Computed values

YAgCu (space group #107) | r²SCAN+SOC | energy of formation -0.2 eV per atom
Ti3Au (space group #123), (001)-plane biaxial strain: +2%, cell clamped out of plane | EAM (force field) (remark: doubtful: it relaxed to a cell whose proportions differ from the given one's by over 8%) | energy relative to the unstrained cell 9.286 meV/atom | mean in-plane stress, positive in tension 3.941 GPa